First-principles data

Formula  Space group  Case  Theory  Remark  Result
tetragonal perovskite BTO  -  substitutional gadolinium on the titanium site  HSE  the perfect host is probably unstable at 0 K; not checked against measurements  most positive stable charge 1 e; lowest stable charge state -1 e
reaction Al(N(CH3)2)(hfac)* → Al(hfac)* + N(CH3)2* on Al/Cu-terminated θ-CuAl2(101)  -  hfac: hexafluoroacetylacetonate  RPBE//rev-vdW-DF2  -  forward activation barrier from the adsorbed reactant 0.97 eV
Al on the Si site at the (101) twin boundary in MnP-type NiSi  -  1.98 solute atoms per nm²  LAK + Landauer transport  the same calculation in r2SCAN missed its lab check on pure metals' clean boundaries; a lower structure may exist; may not be converged  RA_doped − RA_clean 0.38 fΩ m²; area-normalized resistance 2.14 fΩ m²; mean reflection coefficient for electrons 56.9 %; ballistic Landauer conductance per unit area 0.2665 ×10¹⁵ S/m²
Si-terminated bare CoSi2(111) surface (outermost trilayer Si-Co-Si)  -  N atom (in C8H24N4Ta; bonded to 2 C and Ta, and to Si of the surface) of reacted Ta(NMe2)5 (split into C8H24N4Ta (on Co and Si) and C2H6N (on Si)), coverage 0.91 per nm²  r2SCAN ΔSCF on r2SCAN+rVV10 geometries  not checked against measurements; other products may be lower  core-level N 1s binding-energy shift (relative to N bonded to 2 C and Ta in gaseous Ta(NMe2)5, a mean over 5 such atoms, after adding the adsorbate-free surface's work function) 1.18 eV; initial-state part of the N 1s shift (relative to N bonded to 2 C and Ta in gaseous Ta(NMe2)5, a mean over 5 such atoms, after adding the adsorbate-free surface's work function) 3.10 eV; final-state (screening) part of the N 1s shift (relative to N bonded to 2 C and Ta in gaseous Ta(NMe2)5, a mean over 5 such atoms, after adding the adsorbate-free surface's work function) -1.92 eV
Si(100)(2×1) with two Cl atoms per dimer (one on each Si)  -  etch step (*Si)2SnCl2 + HCl(g) → (*Si)SnCl3 + *SiH (HCl breaking the Sn-Si back bond; once the site has reacted with 1 Cl2; Sn in place of the reacting Si atom), 1.18 nm² cell  r2SCAN+rVV10  includes the strain of a crowded layer  d(Sn–Cl) of the new bond in the product 2.36 Å; d(Si–H) of the new bond in the product 1.49 Å
ordered Hf0.5Zr0.5O2  No. 7  substitutional silicon on the hafnium site complexed with substitutional tungsten on the hafnium site, an ordered alloy, in its lowest form at each charge  DD-r2SCAN  the supercell may bias an open shell's anisotropy; not checked against measurements  formation energy shift per percent of tensile biaxial (001) strain, q = +1, at EF = EV -49 meV/%; slope of defect formation energy vs. tensile strain, uniaxial stress along [100], charge +1, Fermi level at the valence band edge -88 meV/%
Ti(0001) with 0.8 Br/nm² on the terrace  -  etch step *TiBr + *Br → TiBr2(g) (the Ti is an adatom, and takes Br from the terrace), 1.19 nm² cell  r2SCAN+rVV10  not checked against measurements; other bonds change too; r2SCAN+rVV10's magnetism here may be an artefact; the open-shell product is less sure  net reaction energy after product desorption 4.78 eV; energy of the desorbed gaseous product relative to its adsorbed state 4.78 eV; product desorption energy from the most stable adsorption geometry found 4.71 eV
clean (110) face of SnO2 in the rutile structure  -  surface Sn atom (bonded to 5 O, and to F of the adsorbate; 1.5 Å below the adsorbate-free surface's top heavy atom) beside reacted MoF6 (split into F5Mo (on O and Sn) and F (on Sn)), coverage 0.78 per nm²  r2SCAN on r2SCAN+rVV10 geometries  other products may be lower  atoms-in-molecules (AIM) charge on Sn in the ground state 2.58 e